DFT results

crystal; space group; case; theory; result
α-Ta5Si3(111) surface; -; -; r2SCAN meta-GGA; work function 4.33 eV
rhombohedral ZrCu8In3; R3m, #160; -; r²SCAN+rVV10; volume 14.4 Å³ per atom
MgF2; Pbcn; (221) surface; r2SCAN meta-GGA; surface energy 0.87 J/m²
trigonal ordered Ge0.5Si0.5O2; P3_121, #152; temperature: 300, grain: 20; r2SCAN meta-GGA; "lattice thermal conductivity in its best direction at 300 K by the Boltzmann equation in r2SCAN 9.66 W/(m K); mean lattice thermal conductivity with one isotope of each element at 300 K by the Boltzmann equation in r2SCAN 6.46 W/(m K); share of the heat-carrying phonons' scattering that is by four-phonon collisions at 300 K by the Boltzmann equation in r2SCAN 22.0 %; free path beyond which half of the heat is carried at 300 K by the Boltzmann equation in r2SCAN 42.3 nm; lattice thermal conductivity along a at 300 K by the Boltzmann equation in r2SCAN 4.78 W/(m K); lattice thermal conductivity along b at 300 K by the Boltzmann equation in r2SCAN 4.78 W/(m K)"
defect chalcopyrite HgAl2S4; -; -; TASK; calculated excess of the least direct gap over the band gap in TASK 0.10 eV
cubic BAs; F-43m, #216; -; HSEsol; magnetic moment 0.00 μB per atom
Ag7Te2Br3; Cmc21; -; r2SCAN meta-GGA; bulk modulus 35 GPa
orthorhombic ThTaN3; Pnma, #62; -; r2SCAN meta-GGA; formation energy -1.71 eV per atom